When RbCo₃O₆(010) (C2/m, monoclinic) (4.2 Å slab) is calculated with DFT-PBEsol, the surface energy is 1.2 J/m².

We ran PET-MAD-S 1.6 (machine-learned potential) on the (001) surface of SrPd2Sb (Pnma) (9.5 Å film) and found that its surface energy is 1.0 J/m².

We ran MS0 on the (001) surface of RuSeTe (P213) (9.2 Å film) (remark: doubtful: it includes the strain energy of another functional's geometry) and found that its surface energy is 1.0 J/m².

When TiAu₂(101) (I4/mmm, tetragonal) (6.3 Å slab) is calculated with PET-OMat-S (machine-learned potential), the surface energy is 1.7 J/m².

When Ta₅VMo₄(101) (P4/mmm, tetragonal) (9.4 Å slab) is calculated with r2SCAN+SOC (remark: doubtful: it includes the strain energy of another functional's geometry), the surface energy is 3.3 J/m².

We ran DFT-PBEsol on Sc₃Zr(110) (P4/mmm, tetragonal) (9.0 Å slab) and found that its surface energy is 1.3 J/m².

We ran DFT (r2SCAN) on Pt₅Cu₄(100) (I4/mmm, tetragonal) (16.1 Å slab) and found that its surface energy is 1.8 J/m².

We ran GAM on MgCd₂ZnS₄(11-20) (R3m, rhombohedral) (6.0 Å slab) (remark: doubtful: it includes the strain energy of another functional's geometry) and found that its surface energy is 0.4 J/m².

We ran DFT (r2SCAN) on molybdenum boron carbide(100) (Cmcm, orthorhombic) (7.7 Å slab) and found that its surface energy is 3.2 J/m².

We ran hybrid DFT (HSE06) on the (0001) surface of Fr2RbSb (P63/mmc) (12.0 Å film) and found that its surface energy is 0.1 J/m².

When SrAg₂Al₂(100) (I4/mmm, tetragonal) (8.7 Å slab) is calculated with HISS (remark: doubtful: it includes the strain energy of another functional's geometry), the surface energy is 0.9 J/m².

We ran TM on LaYBi₂(11-20) (R-3m, rhombohedral) (6.8 Å slab) (remark: doubtful: it includes the strain energy of another functional's geometry) and found that its surface energy is 1.1 J/m².